Q: What does r2SCAN on HSE06 geometries give for Si at the Al position complexed with a native N interstitial in aluminum nitride AlN (charge +1, spin 1/2, about Cs symmetry, nucleus: Al with 4 N at 1.87 to 1.88 Å, 3.7 Å from the atom with the most spin, mean of 2 alike) (remark: the isotropic part lacks core polarization)?
A: The isotropic component of the aluminum-27 hyperfine interaction is 4.19 MHz and the axial part b of the aluminum-27 hyperfine interaction (A∥ = A_iso + 2b) is 0.58 MHz.